{"formula": "TiCl4 adsorbed on Ge(111)-(1×1)-H with monolayer H termination of the top Ge atoms", "case": "non-dissociative adsorption, θ = 0.80 nm⁻²", "xc": "RPBE-D3//r2SCAN+rVV10", "remark": "not checked against measurements; the gap nearly closes, so it's sensitive to the cell and method", "adsorption energy, negative when adsorption is favourable [eV]": -0.38}
{"formula": "rutile (TiO2)", "case": "Fe dopant on a Ti site (Fe_Ti), charge +2, spin 2, about Cs symmetry, nucleus: O with 3 Ti at 1.91 to 2.01 Å, 4.09 Å from the atom with the most spin, mean of 2 alike", "xc": "DD-PBE0 on HSE06 geometries", "remark": "the sign means little, as η is near 1", "e²qQ/h for ¹⁷O [MHz]": 1.38}
{"formula": "an extra Cu atom in amorphous La2O3", "case": "charge -1, Fermi level at mid-gap, mean over cells' lowest sites", "xc": "HSE06 on r2SCAN geometries", "remark": "not checked against measurements; a learned potential made the glass; the glass settled further in some cells", "solution energy referenced to the isolated Cu atom [eV]": -0.80}
{"formula": "uncovered (111) face of rhodium", "case": "C atom (bonded to 3 H and Si; C-Si 1.87 Å; one of 3 alike) of intact adsorbed SiMe4, areal coverage of 1.01 per square nanometer", "xc": "r2SCAN ΔSCF on r2SCAN+rVV10 geometries", "remark": "its lab check passed, but had no case like this; the hole is probably overscreened in this small cell; a charge-transfer final state, so the main line may lie higher", "C 1s core-electron binding energy (CEBE) from EF on a scale anchored to one measured line [eV]": 284.51}
{"formula": "B-Nb2O5", "sg": "C2/c", "case": "H interstitial defect (H_i)", "xc": "DD-RSH-CAM", "remark": "a lower state may be missing; a further charge may be stable; not checked against measurements", "highest stable defect charge state [e]": 1, "lower end of the stable charge-state range [e]": -1}
{"formula": "non-crystalline InGaZnO4", "case": "O atom (bonded to 1 In, 1 Ga and 1 Zn; 3.18 Å from the defect) at an O vacancy holding one H (charge -1; as H on metal; the missing O was bonded to 2 In, 1 Ga and 1 Zn; nearest metals In at 1.6 Å, In at 2.0 Å, Zn at 2.2 Å, Ga at 3.3 Å and Ga at 3.4 Å)", "xc": "DFT-r2SCAN", "remark": "not checked against measurements; a learned potential made the glass; metals trap two of the electrons, and in HSE06 such forms are almost never as stable as charge +1; without the cell's charged background, about 0.2 eV higher per unit of positive charge; with the core hole its sign may differ", "initial-state ΔBE(O 1s) vs. the O mean in the defect-free film [eV]": -0.06, "initial-state ΔBE(O 1s) vs. the same atom without the defect [eV]": 0.10}
{"formula": "clean, distorted cubic TaN(100) surface", "case": "Si atom (in C3H9Si; bonded to 3 C, and to Ta of the surface) of reacted SiMe3(NHSiMe3) (split into C3H10NSi (on Ta) and C3H9Si (on Ta)), areal coverage of 0.65 per square nanometer", "xc": "r2SCAN+rVV10", "remark": "the thin slab distorts; the surface is metastable, as it has a lower form; other products may be lower", "smallest bonded Si–C distance [Å]": 1.89, "maximum Si–C bond length [Å]": 1.92, "Si–Ta bond length to the surface [Å]": 2.67, "vertical distance above the highest heavy atom of the adsorbate-free surface [Å]": 2.0}
{"formula": "orthorhombic SrPtIn", "sg": "Pnma", "case": "r2SCAN cell and atomic positions, with c > a > b", "xc": "DFT-HSE06", "Fermi velocity averaged over the Fermi surface [×10⁵ m/s]": 6.81}